With r2SCAN+rVV10, we obtain for Hf₀.₂₅Zr₀.₇₅O₂ (polar orthorhombic Pca2₁) doped with La on 6.25% of the cation sublattice and charge-balanced by vacancies on 1.56% of O sites (σ = 0, single SQS configuration, Zr₂₃Hf₇La₂O₆₃) an average Z*_Born(La) of 4.31 e, an average Z*_Born(Zr) of 5.33 e, an average Z*_Born(Hf) of 5.23 e and an average Z*_Born(O) of -2.66 e. With r2SCAN+rVV10, we obtain for P21/c Hf₀.₅Zr₀.₅O₂ co-doped with 12.5% La and 6.25% Ti on the cation sublattice, charge-compensated by vacancies on 3.12% of O sites (σ = 0, single SQS configuration, Hf₁₃Zr₁₃La₄Ti₂O₆₂) an average Z*_Born(La) of 4.31 e, an average Z*_Born(Hf) of 5.20 e, an average Z*_Born(Zr) of 5.23 e, an average Z*_Born(Ti) of 5.07 e and an average Z*_Born(O) of -2.63 e.